DFT results

| Formula | System | Theory | Remark | Core-level O 1s binding energy (from the vacuum level of the adsorbate-free surface, calibrated to one measured line) [eV] | Core-level O 1s binding-energy shift (relative to the substrate's own line) [eV] |
|---|---|---|---|---|---|
| α-cristobalite SiO₂(101) surface with 4.9 single silanol groups per nm² | surface O atom (bonded to H and Si, and to Ni of the adsorbate; 0.1 Å below the adsorbate-free surface's top heavy atom) beside the adsorbed product of the step O-H* + Ni(acac)2 → O-Ni(acac)* + Hacac, θ = 0.61 nm⁻² | PBEsol ΔSCF on r2SCAN+rVV10 geometries | its lab check passed, but had no case like this; the product may have lower forms | 539.17 | 1.22 |